When SiH4(ads) → SiH3(ads) + H(ads) on iPr-dad-precovered (0.6 nm⁻²) Co/Si-terminated CoSi(100) (1.56 nm² cell, iPr-dad: 1,4-diisopropyl-1,4-diazabutadiene) is calculated with harmonic transition-state theory on optB88-vdW//rev-vdW-DF2 (remark: the same calculation in rev-vdW-DF2 missed its lab check on clean surfaces' barriers; the saddle has no imaginary mode on a rigid slab; the saddle is mainly another motion than the bond's breaking), the log10 of the backward rate constant in s⁻¹ (300 °C, per site at unit coverages) is 7.7 and the log10 of the reaction probability per collision from the gas (300 °C, if the layer doesn't block it) is 0.0.
When the reaction Si2H6* → SiH3SiH2* + H* on Ir(111) precovered with 2.5 Me-amd per nm² (1.61 nm² cell, Me-amd: N,N'-dimethylacetamidinate) is calculated with harmonic transition-state theory on RPBE//rev-vdW-DF2 (remark: a bond is so stretched that an adsorbate may be little more than its pieces; the saddle is mainly another motion than the bond's breaking; further bonds break past the saddle), the log10 of the backward rate constant in s⁻¹ (300 °C, per site at unit coverages) is -6.6.
We ran harmonic transition-state theory on RPBE//rev-vdW-DF2 on H2O2* → OOH* + H* on Rh(111) precovered with 3.0 PF3/nm² (1.01 nm² cell) (remark: an adsorbed state may be short-lived; only an estimate, as no saddle converged; further bonds break past the saddle) and found that its log10 of the backward rate constant in s⁻¹ (300 °C, per site at unit coverages) is 5.9.
We ran harmonic transition-state theory on rev-vdW-DF2 on the reaction SiCl4* → SiCl3* + Cl* on Si-terminated PtSi(011) (axes b < a < c) precovered with 5.1 Cl per nm² (1.58 nm² cell) (remark: this method missed its lab check on clean surfaces' barriers; the surface itself rearranges; the layer rearranges into a higher form than its reference, and a lower one may exist; the barrier may be too high, as the path starts above the reactants' lowest state) and found that its log10 of the backward rate constant in s⁻¹ (300 °C, per site at unit coverages) is 6.2.